ordered Cd0.75Zn0.25Se (P3m1)
functional: GLLB-SC
hole conductivity effective mass (directional harmonic mean): 0.272 mₑ

MgCd4ZnS6 (P3m1)
functional: GLLB-SC
hole conductivity effective mass (directional harmonic mean): 0.572 mₑ